Computed values

Formula & System & Theory & Remark & Result \\
\hline
W (110), bare & reaction MoO2Br2 → MoO2Br* + Br*, 1.13 nm² cell, gas at 10 Pa & transition-state theory on optB88-vdW//r2SCAN+rVV10 & r2SCAN+rVV10 missed its lab check on sticking probabilities; a higher saddle may lie on the way; a lower, reacted state exists; the saddle may be that of another motion & log10 of the forward rate constant from the adsorbed state (s⁻¹) at 250 °C 12.5; log10(k$_{rev}$/s⁻¹) at 250 °C 11.5; log10 of forward reaction events per site per second at 250 °C, disregarding the reverse reaction 4.1 \\
a-HfO$_2$ slab with 6.7 surface OH per nm² & reaction [C4H10O3Si]H* + HfCl4 → [C4H10O3Si]HfCl3* + HCl at a full inhibitor layer of butyltrihydroxysilane (bound by Si(nBu)(OH)3 + OH* → SiC4H11O3* + H2O; 4.2 per nm²), less one molecule per cell,, 1.19 nm² cell, gas at 10 Pa & transition-state theory on optB88-vdW//r2SCAN+rVV10 & not checked against measurements; an unconfirmed saddle; one patch of a glass that a learned potential made; the reference layer relaxed to a lower form; with estimated vibrations & log10 of the forward rate constant from the adsorbed state (s⁻¹) at 250 °C 1.7 \\
TiN(111), with a full layer of O in the places of the next N, and H on one O in three, carrying the product of O-H* + Ru(tmm)(CO)3 → O-Ru(CO)3(tmm·H)* & reaction Ru(CO)3(tmm·H)* + H2 → RuH(CO)3(tmm·H)* + H* (with that H on an atom that held the fragment), 0.93 nm² cell, gas at 10 Pa & transition-state theory on r2SCAN+rVV10 & not checked against measurements; from a constrained structure, not a true saddle; the precursor's own reaction is doubtful; the reference surface relaxed to a lower form; with estimated vibrations & log10 of the forward rate constant from the adsorbed state (s⁻¹) at 250 °C 6.7 \\
bare Ru(0001) & reaction Si(NCO)4 → Si(NCO)3* + NCO*, 1.01 nm² cell & r2SCAN+rVV10 & - & partial charge of the reacting Si atom at the transition state from Bader analysis 2.81 e; partial charge of the reacting N atom at the transition state from Bader analysis -1.20 e \\
a-SiO$_2$ slab with 4.1 surface OH per nm² & dicarbonyl(methylcyclopentadienyl)(nitrosyl)molybdenum adsorbed on a full inhibitor layer of bis(dimethylamino)dimethylsilane (bound by SiMe2(NMe2)2 + H* → SiC4H12N* + C2H7N; 2.1 per nm²), 1.45 nm² cell, gas at 10 Pa & transition-state theory on r2SCAN+rVV10 & not checked against measurements; one patch of a glass that a learned potential made; the slab has a lower form; with estimated vibrations & log10 of the equilibrium fractional coverage by the intact molecule at 250 °C, ignoring reactions -7.4 \\
Cu (111), bare & H2O adsorbed on a full inhibitor layer of isopropanol (bound by iPrOH → C3H7O* + ½ H2; 3.4 per nm²), 1.48 nm² cell & transition-state theory on optB88-vdW//r2SCAN+rVV10 & r2SCAN+rVV10 missed its lab check on layers' densities and losses & k$_B$ T² d ln k$_{des}$/dT for molecular desorption at 250 °C 0.25 eV; log10[k$_{des}$,mol (s⁻¹)] at 150 °C 11.1; log10[k$_{des}$,mol (s⁻¹)] at 250 °C 11.7; log10[k$_{des}$,mol (s⁻¹)] at 350 °C 12.0; log10[k$_{des}$,mol (s⁻¹)] at 450 °C 12.3 \\
disordered RuO2 layer on Ru(0001), with 3.8 OH per nm² (a model of ruthenium's native oxide), carrying the product of O-H* + Ru(tmm)(CO)3 → O-Ru(CO)3(tmm·H)* & reaction Ru(CO)3(tmm·H)* + H2 → RuH(CO)3(tmm·H)* + H* (with that H on an atom that held the fragment), 1.57 nm² cell, gas at 10 Pa & transition-state theory on optB88-vdW//r2SCAN+rVV10 & not checked against measurements; its electronic state is in doubt; one patch of a glass that a learned potential made; the product can fall back, so it assumes a further step that takes 1 s; the reference surface relaxed to a lower form; with estimated vibrations & log10 of the net rate per site in s⁻¹ at 150 °C, ignoring competing reactions -17.4; log10 of the net rate per site in s⁻¹ at 250 °C, ignoring competing reactions -16.2; log10 of the net rate per site in s⁻¹ at 350 °C, ignoring competing reactions -15.4; log10 of the net rate per site in s⁻¹ at 450 °C, ignoring competing reactions -14.8 \\
amorphous Si$_3$N$_4$ with 4.3×10¹⁴ cm⁻² NH$_2$ and 4.3×10¹⁴ cm⁻² NH & reaction N-H* + Ru(EtCp)2 → N-Ru(EtCp)* + EtCpH (Ru(EtCp)2 = bis(ethylcyclopentadienyl)ruthenium) at a full inhibitor layer of 1,2-ethanedithiol (bound by ethanedithiol + NH2* → C2H5S2* + NH3; 3.4 per nm²), less one molecule per cell,, 1.16 nm² cell & r2SCAN+rVV10 & an unconfirmed saddle; one patch of a glass that a learned potential made; the reference layer relaxed to a lower form; the slab has a lower form & partial charge of the reacting N atom at the transition state from Bader analysis -1.59 e; partial charge of the reacting H atom at the transition state from Bader analysis 0.35 e; partial charge of the reacting Ru atom at the transition state from Bader analysis 0.73 e; partial charge of the reacting C atom at the transition state from Bader analysis -0.20 e \\